Simulation summary

Calculations on Ni substituting for Pt in PtN2 (space group Pa-3) (1 in 16) with DFT-HSE06 yield a theoretical widest gap near the Fermi level of 1.190 eV and a theoretical gap between filled and empty levels of 1.190 eV.

Calculations on a neutral Y vacancy in Y2GaSnGe (space group P21/m) (30-atom cell, from the pure elements) with DFT-HSE06 (remark: doubtful: it includes the strain energy of another functional's geometry) yield a formation energy of 3.9 eV.

Calculations on the hexagonal Hf₄AuZnN₂(11-20) surface (space group #187) (6.4-Å-thick slab) with DFT-r2SCAN yield a mean distance to the nearest neighbour of 2.258 Å, a distance between the film's outermost nuclei of 5.276 Å and a shortest distance between two atoms of 2.057 Å.

Calculations on the tetragonal Nb₆MoCr(100) surface (space group #139) (9.0-Å-thick slab) with DFT-PBEsol yield a work function of 4.5 eV.

With DFT-PBEsol, we obtain for the Cu_{Ni} defect (site 3 of 7) in orthorhombic Pt₃Ni₇ (space group #25) (site fraction 1/28) a lattice constant a of 2.617 Å, a lattice constant b of 3.483 Å, a lattice constant c of 13.14 Å, a mean distance from the doped site to its 12 nearest neighbours of 2.561 Å and a change in volume per atom of 0.183 %.

Calculations on the monoclinic Co₇Ga₃(010) surface (space group #12) (8.1-Å-thick slab) with DFT-HSE06 (remark: doubtful: the cells may be in different spin or electronic states, so their differences needn't come from the stated change) yield a density of states within about 0.2 eV of the Fermi level of 0.213 states/eV per atom, a spin polarisation near the Fermi level of 29.01 % and a largest spin moment on one atom of 2.274 μB.

Calculations on the neutral Zr_{Sn} defect (site 2 of 2) in monoclinic Hf₂ZrSn₂S₁₀ (space group #8) (30-atom supercell, elemental reference states) with SG4 (remark: doubtful: it includes the strain energy of another functional's geometry) yield a formation energy of -3.4 eV.

Calculations on monoclinic ordered Mg₁.₅Zn₀.₅IrSi (space group #8) with optPBE-vdW yield a density of states within about 0.4 eV of the Fermi level of 0.231 states/eV per atom.

With PET-MAD-S 1.6 (machine-learned potential), we obtain for tetragonal CuCdHgAlS₄ (space group #82) a formation energy of -0.8 eV/atom.

With r2SCAN+D3(BJ), we obtain for a neutral S vacancy (site 1 of 4) in TiSnS4 (space group P-3m1) (36-atom cell) a net spin moment of the cell of 2 μB and a largest spin moment on one atom of 0.504 μB.

Calculations on I substituting for Br (4-fold site) in RbCu2Br3 (space group Cmcm) (1 in 12) with SOGGA (remark: doubtful: it includes the strain energy of another functional's geometry) yield a substitution energy of 0.2 eV.

With WC, we obtain for the tetragonal Sc₄In₂O(001) surface (space group #139) (22.6-Å-thick slab) a work function of 3.6 eV.

Calculations on orthorhombic CoNiGe₄ (space group #69) with SOGGA yield a density of states within about 0.4 eV of the Fermi level of 0.401 states/eV per atom.

Calculations on the neutral Hᵢ defect in trigonal WMo₂AlN₄ (space group #156) (32-site supercell) with optPBE-vdW yield a density of states within about 0.4 eV of the Fermi level of 0.505 states/eV per atom.

With TASK, we obtain for a neutral Se-on-Br antisite (site 1 of 2) in Tl2SeBr6 (space group I4/m) (36-atom cell) a theoretical widest gap near the Fermi level of 2.009 eV and a theoretical gap between filled and empty levels of 0.000 eV.

With AM05, we obtain for the monoclinic Cu₂CdGeSSe₃(010) surface (space group #8) (8.0-Å-thick slab) a theoretical band gap of 1.1 eV.

With SevenNet-l3i5 (machine-learned potential), we obtain for the tetragonal VMn₂Zn(110) surface (space group #123) (4.1-Å-thick slab) a surface energy of 2.1 J/m2.

With AM05, we obtain for the orthorhombic FePtCu(100) surface (space group #44) (5.4-Å-thick slab) a work function of 4.4 eV.

With MACE-MPA-0 (machine-learned potential), we obtain for La3ZnIn2 (space group P-3m1) a bulk modulus of 47 GPa.

Calculations on a 2D form of monoclinic ordered W₀.₅Mo₀.₅STe (space group #10) (layer number N = 1) with HISS (remark: doubtful) yield an ionization energy of 4.9 eV.

Calculations on the neutral v_{Se} defect (site 2 of 2) in monoclinic PbSnSSe (space group #8) (36-site supercell) with HSE12 yield a theoretical widest gap near the Fermi level of 0.701 eV and a theoretical gap between filled and empty levels of 0.701 eV.

With DFT-PBEsol, we obtain for monoclinic K₂NaGa₃Te₆ (space group #12) a formation energy of -0.5 eV/atom.

With SOGGA, we obtain for SrTcO3 (space group C2/m) a mean electron effective mass of 1.55 m_e.

With DFT-PBEsol, we obtain for the trigonal MnFe(10-10) surface (space group #164) (6.3-Å-thick slab) (remark: doubtful) a density of states within about 0.2 eV of the Fermi level of 1.469 states/eV per atom, a spin polarisation near the Fermi level of 4.20 % and a largest spin moment on one atom of 1.760 μB.

Calculations on the (10-10) surface of InBiO2 (space group P63/mmc) (14.5 Å film) with HISS yield a density of states within about 0.2 eV of the Fermi level of 0.118 states/eV per atom.

Calculations on a neutral Se vacancy (site 2 of 2) in Y4GaTeSe2 (space group P2/m) (32-atom cell) with DFT-r2SCAN yield a mean outward shift of the defect site's first shell of neighbours of 0.030 Å and a largest shift of a host atom of 0.045 Å.

Calculations on cubic Ga₄P₃Bi (space group #215) with DFT-r2SCAN yield a volume of 23 Å³/atom.

With mBEEF, we obtain for the neutral v_{Ni} defect in cubic Y₂IrNi (space group #225) (32-atom supercell, elemental reference states) (remark: doubtful: it includes the strain energy of another functional's geometry) a formation energy of 0.2 eV.

With DFT-r2SCAN, we obtain for tetragonal RaMnSbF (space group #129) (remark: not the ground state) a net magnetic moment of 1.1 μB/atom.

With DFT-r2SCAN, we obtain for the monoclinic Pb₂HgO₂Cl₂(010) surface (space group #12) (3.9-Å-thick slab) a mean distance to the nearest neighbour of 2.293 Å, a distance between the film's outermost nuclei of 2.046 Å and a shortest distance between two atoms of 2.028 Å.

With DFT-PBEsol, we obtain for tetragonal ordered Hf₀.₅Ti₂.₅ZrO (space group #139) a theoretical band gap of 0.0 eV.

Calculations on the Pd_{Zn} defect in zinc blende ZnO (site fraction 1/16) with AM05 yield a substitution energy of 4.4 eV.